DyAuIn (P-62m) by r²SCAN => plasma frequency 3.35 eV, root mean square (RMS) electron velocity on the Fermi surface 5.54 ×10⁵ m/s, ρ_0λ product 25.6 ×10⁻¹⁶ Ω m², minimum plasma frequency 1.70 eV, maximum plasma energy ħω_p 5.29 eV, ρ × λ (best axis) 11.0 ×10⁻¹⁶ Ω m²
Sc5Pd2As (I4/mcm) by r²SCAN => plasma frequency 2.08 eV, root mean square (RMS) electron velocity on the Fermi surface 2.09 ×10⁵ m/s, ρ_0λ product 26.5 ×10⁻¹⁶ Ω m², minimum plasma frequency 1.93 eV, maximum plasma energy ħω_p 2.36 eV, ρ × λ (best axis) 21.4 ×10⁻¹⁶ Ω m²
Li2ScTiS4 (P2/m) by r²SCAN => plasma frequency 1.02 eV, root mean square (RMS) electron velocity on the Fermi surface 2.22 ×10⁵ m/s, ρ_0λ product 113 ×10⁻¹⁶ Ω m², minimum plasma frequency 0.58 eV, maximum plasma energy ħω_p 1.20 eV, ρ × λ (best axis) 77.3 ×10⁻¹⁶ Ω m²
orthorhombic SnRh₆Mg₅ (Cmmm) by r²SCAN => plasma frequency 5.45 eV, root mean square (RMS) electron velocity on the Fermi surface 6.85 ×10⁵ m/s, ρ_0λ product 11.7 ×10⁻¹⁶ Ω m², minimum plasma frequency 5.25 eV, maximum plasma energy ħω_p 5.74 eV, ρ × λ (best axis) 10.7 ×10⁻¹⁶ Ω m²
monoclinic V₄Hf₂Ge₃C₃ (C2/c) by r²SCAN => plasma frequency 2.90 eV, root mean square (RMS) electron velocity on the Fermi surface 2.66 ×10⁵ m/s, ρ_0λ product 17.4 ×10⁻¹⁶ Ω m², minimum plasma frequency 1.76 eV, maximum plasma energy ħω_p 3.37 eV, ρ × λ (best axis) 13.5 ×10⁻¹⁶ Ω m²
monoclinic Ga₂LaSr (P2₁/m) by r²SCAN => plasma frequency 1.91 eV, root mean square (RMS) electron velocity on the Fermi surface 2.97 ×10⁵ m/s, ρ_0λ product 42.1 ×10⁻¹⁶ Ω m², minimum plasma frequency 1.33 eV, maximum plasma energy ħω_p 2.44 eV, ρ × λ (best axis) 27.2 ×10⁻¹⁶ Ω m²
monoclinic Sc₆P₂Se₃S (C2/m) by r²SCAN => plasma frequency 3.60 eV, root mean square (RMS) electron velocity on the Fermi surface 4.94 ×10⁵ m/s, ρ_0λ product 19.7 ×10⁻¹⁶ Ω m², minimum plasma frequency 2.83 eV, maximum plasma energy ħω_p 4.11 eV, ρ × λ (best axis) 15.6 ×10⁻¹⁶ Ω m²
Ni3Zn4 (R-3m) by r²SCAN => plasma frequency 5.82 eV, root mean square (RMS) electron velocity on the Fermi surface 5.50 ×10⁵ m/s, ρ_0λ product 8.58 ×10⁻¹⁶ Ω m², minimum plasma frequency 5.49 eV, maximum plasma energy ħω_p 5.98 eV, ρ × λ (best axis) 8.04 ×10⁻¹⁶ Ω m²
Sc4C2TeS (P-6m2) by r²SCAN => plasma frequency 2.83 eV, root mean square (RMS) electron velocity on the Fermi surface 5.44 ×10⁵ m/s, ρ_0λ product 35.9 ×10⁻¹⁶ Ω m², minimum plasma frequency 0.39 eV, maximum plasma energy ħω_p 3.45 eV, ρ × λ (best axis) 24.2 ×10⁻¹⁶ Ω m²
tetragonal ZnCoLa₂C (P4/mmm) by r²SCAN => plasma frequency 2.65 eV, root mean square (RMS) electron velocity on the Fermi surface 3.03 ×10⁵ m/s, ρ_0λ product 23.5 ×10⁻¹⁶ Ω m², minimum plasma frequency 2.62 eV, maximum plasma energy ħω_p 2.70 eV, ρ × λ (best axis) 20.6 ×10⁻¹⁶ Ω m²
Ni2Pd (I4/mmm) by r²SCAN => plasma frequency 6.66 eV, root mean square (RMS) electron velocity on the Fermi surface 4.61 ×10⁵ m/s, ρ_0λ product 6.54 ×10⁻¹⁶ Ω m², minimum plasma frequency 6.16 eV, maximum plasma energy ħω_p 6.90 eV, ρ × λ (best axis) 5.87 ×10⁻¹⁶ Ω m²
monoclinic PbPtRb (C2/m) by r²SCAN => plasma frequency 3.34 eV, root mean square (RMS) electron velocity on the Fermi surface 7.05 ×10⁵ m/s, ρ_0λ product 33.5 ×10⁻¹⁶ Ω m², minimum plasma frequency 1.08 eV, maximum plasma energy ħω_p 5.38 eV, ρ × λ (best axis) 13.8 ×10⁻¹⁶ Ω m²